| formula | symmetry | theory | E_f [eV per atom] |
|---|---|---|---|
| YScNi2 | Amm2 | DFT (r2SCAN) | -0.38 |
| C₁₁H₁₀N₄ | P1̄, triclinic | r2SCAN+rVV10 | 0.02 |
| HfZnGe | I4/mmm, tetragonal | DFT (r2SCAN) | -0.46 |
| RbHgSb | P63/mmc | r2SCAN+rVV10 | -0.46 |
| Ra₂AmSnO₆ | Fm3̄m, cubic | DFT (r2SCAN) | -2.71 |
| Y₄Mg₃Bi | R3̄m, rhombohedral | DFT (r2SCAN) | -0.29 |
| KCrBrCl₂ | P4/mmm, tetragonal | r2SCAN+U+rVV10 | -1.59 |
| NpI₃Br | Cmcm, orthorhombic | r2SCAN+rVV10 | -1.17 |
| La₂PdCu₃Al₄ | P4̄m2, tetragonal | DFT (r2SCAN) | -0.52 |
| YbMo₆Se₈ | R3̄, rhombohedral | DFT (r2SCAN) | -0.83 |
| C₁₁H₁₀Cl₂N₂NiO | P1̄, triclinic | r2SCAN+rVV10 | -0.16 |
| LaVON₂ | P1, triclinic | DFT (r2SCAN) | -2.01 |
| MnNi₄Si | C2/m, monoclinic | DFT (r2SCAN) | -0.32 |
| K2AcNpS4 | P2/m | r2SCAN+rVV10 | -2.06 |
| BaCu₅Ga₂ | Immm, orthorhombic | DFT (r2SCAN) | -0.04 |
| K₄LaCe₃S₈ | R3̄m, rhombohedral | r2SCAN+rVV10 | -2.16 |